When the S–vacancy pair in Ge-I (at the measured lattice, charge +1, spin 1/2, about Cs symmetry, nucleus: Ge with 4 Ge at 2.44 to 2.47 Å, 4.19 Å from the atom with the most spin, mean of 2 alike) is calculated with HSE06 (remark: probably depends on the cell's size; sensitive to the k-mesh; rough, as it's sensitive to the k-mesh; the isotropic part lacks core polarization), the ⁷³Ge hyperfine principal value A_1 (ordered by increasing magnitude) is -3.67 MHz, the ⁷³Ge principal hyperfine coupling constant of intermediate magnitude is -3.94 MHz and the ⁷³Ge principal hyperfine coupling constant (largest in magnitude) is -11.2 MHz.